{"compound": "Ge2Si", "space_group": "P3m1", "system": "V_Ge⁰ defect (site 8 of 8), simulation box of 36 atoms", "method": "HSE", "calculated energy separation between the highest filled and lowest empty states [eV]": 0.000}
{"compound": "SnGeSi", "space_group": "Pm", "system": "neutral Sn-on-Si antisite (next to 2 Ge, 1 Si and 1 Sn), 24-atom cell", "method": "PBE+rVV10L", "calculated energy separation between the highest filled and lowest empty states [eV]": 0.000}
{"compound": "CdHgZnS3", "space_group": "P3m1", "system": "Hg_i⁰ defect, +2% biaxial strain in the (0001) plane of the ordered structure, 24-atom supercell", "method": "GGA-PBE", "calculated energy separation between the highest filled and lowest empty states [eV]": 0.000}
{"compound": "In2AlP2Sb", "space_group": "Imm2", "system": "V_P⁰ defect (next to 2 Al and 2 In), simulation box of 30 atoms", "method": "LDA", "calculated energy separation between the highest filled and lowest empty states [eV]": 0.000}